Simulation summary

DFT (PBE) run on CSi2 [C2/m], -1.6% biaxial strain in the (100) plane finished: longest distance from Si to its first shell of neighbours = 1.933 Å, strain normal to the (100) plane = 1.064 %
DFT (PBEsol) run on ordered NiGe0.5Si0.5 [Pmn21], (001) plane strained biaxially by +3% finished: longest distance from Si to its first shell of neighbours = 2.406 Å, strain normal to the (001) plane = -3.447 %
DFT (PBEsol) run on PtCo2Si6 [Immm], (100) plane strained biaxially by -1.5% finished: longest distance from Si to its first shell of neighbours = 2.958 Å, strain normal to the (100) plane = 1.437 %
r2SCAN meta-GGA run on Zn4SiGe3N8 [P1], +2.4% uniaxial strain along [010] finished: longest distance from Si to its first shell of neighbours = 1.789 Å, mean transverse strain = -0.580 %
DFT (PBE) run on Zr2TiMoSi8 [P2], -1% uniaxial strain along [100] finished: longest distance from Si to its first shell of neighbours = 2.951 Å, mean transverse strain = 0.259 %
DFT (PBEsol) run on In2Si2O7 [C2/m], at 12 GPa finished: longest distance from Si to its first shell of neighbours = 1.626 Å, change in volume = -6.619 %
DFT (PBE) run on Co4NiSi10 [C2/m], -0.8% uniaxial strain along [001] finished: longest distance from Si to its first shell of neighbours = 2.704 Å, mean transverse strain = 0.297 %
DFT (PBEsol) run on SnSi4C2Ge3 [Cm], uniaxial strain ε = +1% along [001] finished: longest distance from Si to its first shell of neighbours = 2.078 Å, mean transverse strain = -0.166 %
r2SCAN meta-GGA run on BaSi6N8 [Imm2], (100) plane strained biaxially by -1% finished: longest distance from Si to its first shell of neighbours = 1.763 Å, strain normal to the (100) plane = 0.621 %
r2SCAN meta-GGA run on TaTiSi4 [F222], (010) plane strained biaxially by -2% finished: longest distance from Si to its first shell of neighbours = 3.231 Å, strain normal to the (010) plane = 0.639 %
DFT (PBE) run on MoW2Si6 [C222], uniaxial strain ε = +0.8% along [100] finished: longest distance from Si to its first shell of neighbours = 2.710 Å, mean transverse strain = -0.151 %
DFT (PBEsol) run on W3GeSi5 [Cm], (001) plane strained biaxially by +1.2% finished: longest distance from Si to its first shell of neighbours = 2.693 Å, strain normal to the (001) plane = -0.571 %
DFT (PBEsol) run on ordered Ge0.375Si0.625 [Pmm2], (001) plane strained biaxially by +2% finished: longest distance from Si to its first shell of neighbours = 2.424 Å, strain normal to the (001) plane = -1.678 %
DFT (PBEsol) run on sinoite (Si2N2O), (100) plane strained biaxially by +2% finished: longest distance from Si to its first shell of neighbours = 1.748 Å, strain normal to the (100) plane = -0.926 %
DFT (PBE) run on Ti4Zr5HfSi6 [Amm2], (001) plane strained biaxially by +2% finished: longest distance from Si to its first shell of neighbours = 3.172 Å, strain normal to the (001) plane = -1.057 %
DFT (PBE) run on SiGe [Amm2], +2.4% biaxial strain in the (100) plane finished: longest distance from Si to its first shell of neighbours = 2.492 Å, strain normal to the (100) plane = -0.922 %
DFT (PBE) run on NiPtGeSi [P21/m], (100) plane strained biaxially by -0.75% finished: longest distance from Si to its first shell of neighbours = 2.479 Å, strain normal to the (100) plane = 0.847 %
DFT (PBEsol) run on PdNiSi2 [Pmn21], +2.4% uniaxial strain along [010] finished: longest distance from Si to its first shell of neighbours = 2.697 Å, mean transverse strain = -0.949 %
DFT (PBEsol) run on ordered Ge0.5Si0.5O2 [Cmmm], uniaxial strain ε = -1% along [100] finished: longest distance from Si to its first shell of neighbours = 1.804 Å, mean transverse strain = 0.136 %
DFT (PBEsol) run on GeSi2C2Sn [Cm], uniaxial strain ε = -3% along [001] finished: longest distance from Si to its first shell of neighbours = 2.004 Å, mean transverse strain = 1.145 %
DFT (PBEsol) run on GeSiCSn [Pmn21], -1.5% uniaxial strain along [100] finished: longest distance from Si to its first shell of neighbours = 1.866 Å, mean transverse strain = 0.244 %
DFT (PBE) run on SnGeSi4N8 [Pm], -1.5% biaxial strain in the (001) plane finished: longest distance from Si to its first shell of neighbours = 1.802 Å, strain normal to the (001) plane = 1.181 %
DFT-LDA run on Sn4Ge3Si5 [Cm], (010) plane strained biaxially by -1% finished: longest distance from Si to its first shell of neighbours = 2.605 Å, strain normal to the (010) plane = 0.609 %
DFT (PBEsol) run on Ti3WSi4 [Pmm2], (010) plane strained biaxially by +0.5% finished: longest distance from Si to its first shell of neighbours = 2.987 Å, strain normal to the (010) plane = -0.359 %
r2SCAN meta-GGA run on ordered Si0.5Sn0.5 [Cm], (001) plane strained biaxially by +0.75% finished: longest distance from Si to its first shell of neighbours = 2.616 Å, strain normal to the (001) plane = -0.486 %
DFT (PBE) run on ordered Sn0.25Si0.75O2 [C2], (001) plane strained biaxially by +1% finished: longest distance from Si to its first shell of neighbours = 1.641 Å, strain normal to the (001) plane = -0.099 %
DFT (PBE) run on MoGeSi [Cmmm], uniaxial strain ε = +1.2% along [001] finished: longest distance from Si to its first shell of neighbours = 2.735 Å, mean transverse strain = -0.162 %
DFT (PBE) run on Ti3HfGe2Si6 [P2], at 3 GPa finished: longest distance from Si to its first shell of neighbours = 3.311 Å, change in volume = -2.165 %
DFT (PBEsol) run on NiSi [Pmmn], uniaxial strain ε = +0.5% along [010] finished: longest distance from Si to its first shell of neighbours = 2.370 Å
DFT (PBEsol) run on Li8SiGeO8 [Amm2], uniaxial strain ε = +0.8% along [010] finished: longest distance from Si to its first shell of neighbours = 1.664 Å, mean transverse strain = -0.188 %
DFT (PBE) run on ordered Si0.5Ge0.5C7 [Imm2], (100) plane strained biaxially by -0.75% finished: longest distance from Si to its first shell of neighbours = 1.786 Å, strain normal to the (100) plane = 0.208 %
r2SCAN meta-GGA run on ordered Zr0.75Ti0.25Si [Pm], uniaxial strain ε = -1% along [010] finished: longest distance from Si to its first shell of neighbours = 2.963 Å, mean transverse strain = 0.288 %